Calculated properties

Q: What does LAK ΔSCF on r2SCAN geometries give for an Al atom (bonded to 5 O at 1.80 to 1.99 Å; 5.0 Å into the amorphous Al2O3 from the electrode's outer plane) in a stack of amorphous Al2O3 between Mo(110) electrodes (remark: atoms' shifts narrowly missed their lab check; one small model of the interface; the stack has a lower, rebuilt form; the shift's zero is unsure by a few tenths of an eV; the frozen core made Al's shifts 12% off in test molecules)?
A: The aluminum 2p binding energy minus its average over the amorphous Al2O3 region 3 to 5.5 Å away from the metal is 0.24 eV.

Task: estimate the DD-PBE0 on HSE06 geometries result for C on O's site next to Cl on O's site in monoclinic ZrO2 (P21/c) (charge 0, spin 1/2, on the O site with 4 Zr at a mean 2.21 Å and the O site with 3 Zr at a mean 2.09 Å, about C1 symmetry, nucleus: Zr with 6 O at 2.03 to 2.22 Å and 1 Cl at 2.44 Å, 4.71 Å from the atom with the most spin) (remark: this charge is never the stable one; the isotropic part is numerically unsure by about 3 MHz; the isotropic part lacks core polarization).
Answer: isotropic component of the ⁹¹Zr hyperfine tensor -13.5 MHz

Task: estimate the rev-vdW-DF2 result for the reaction Al(CH3CH(CH2)CH3)3* → Al(CH3CH(CH2)CH3)2* + CH3CH(CH2)CH3* on Al-terminated θ-CuAl2(001) precovered with 7.1 Cl per nm² (supercell area of 1.83 nm²) (remark: the surface itself rearranges; the layer rearranges into a higher form than its reference, and a lower one may exist).
Answer: stretched Al-C bond length in the TS geometry (bond breaking) 2.74 Å, rigid-slab imaginary frequency at the first-order saddle point, given as a positive number 72 cm-1 and change in forward activation energy on including zero-point energy 0.05 eV

Q: What does HISS give for Tc on the Ti site (Tc_Ti) in rutile titanium dioxide (#136) (spin magnetic moments of 1 and 2 μB in charge states +2 and +1, respectively) (remark: depends on the cell's size; this method missed its lab check)?
A: The (2+/+) CTL above the VBM is 1.51 eV and the (2+/+) CTL below the CBM is 2.65 eV.